Crystal, Symmetry, Theory, G_H [GPa], Young's modulus E in the Hill approximation [GPa], ν_H, Longitudinal sound velocity v_l (polycrystalline) [km s⁻¹], "Speed of sound (shear waves, polycrystal) [km s⁻¹]", Debye temperature derived from elastic moduli [K]
Ca2V2O7, C2/m, HSE, 33.50, 87.92, 0.312, 6.393, 3.340, 453.3